At the r2SCAN+SOC level, positive charge carriers (holes) in Ca₄BiNTe in Cmcm (remark: The undoped crystal's own electrons and holes change the coefficient by 10 μV/K or more up to 10¹⁸ per cm³ at 900 K, and the second set's often at heavier doping and lower temperature too. Those values hang on the gap, and on giving electrons and holes the same relaxation time. r2SCAN usually makes a gap too narrow. HSE06 gives these bands a gap of 0.87 eV) shows a S at carrier concentration 1e+18 cm⁻³ and T = 300 K of 324 μV K⁻¹, a S at carrier concentration 1e+19 cm⁻³ and T = 300 K of 153 μV K⁻¹ and a S at carrier concentration 1e+20 cm⁻³ and T = 300 K of 67 μV K⁻¹.
According to r2SCAN+SOC, CuHg₂BSe₄ in I4̄ (remark: The undoped crystal's own electrons and holes change the coefficient by 10 μV/K or more up to 10¹⁹ per cm³ at 300 K, up to 10²⁰ at 600 K and up to 10²⁰ at 900 K, and the second set's often at heavier doping and lower temperature too. Those values, of which some even have their sign reversed, hang on the gap, and on giving electrons and holes the same relaxation time. r2SCAN usually makes a gap too narrow) has a Seebeck coefficient S (undoped, DOS scattering, 300 K) of -37 μV K⁻¹, a Seebeck coefficient S (undoped, DOS scattering, 600 K) of -25 μV K⁻¹ and a Seebeck coefficient S (undoped, DOS scattering, 900 K) of -19 μV K⁻¹.